First-principles data

amorphous InGaO_x (In/Ga = 1/5), O atom (bonded to 1 In and 2 Ga; 3.61 Å from the defect) at an O vacancy with two H 3.9 and 4.1 Å away (charge 0; as two H on metals; the missing O was bonded to 3 Ga; the metals nearest to the vacant site are Ga at 2.1 Å, Ga at 2.1 Å, Ga at 2.8 Å, Ga at 2.9 Å and Ga at 2.9 Å) by r²SCAN (remark: such values missed their lab check; a learned potential made the glass; includes a lasting rearrangement of the glass) -> nuclear quadrupole coupling constant C_Q of ¹⁷O 4.83 MHz, quadrupole asymmetry parameter η 0.86
amorphous GaZnO_x (Ga/Zn = 1/2), O atom (bonded to 1 Ga and 3 Zn; 3.25 Å from the defect) at interstitial H (charge +1; as a hydroxyl; nearest metals Zn at 2.2 Å, Ga at 2.5 Å, Zn at 2.5 Å, Zn at 2.9 Å and Ga at 3.0 Å) by LAK on r²SCAN geometries (remark: such values missed their lab check; a learned potential made the glass) -> nuclear quadrupole coupling constant C_Q of ¹⁷O -1.81 MHz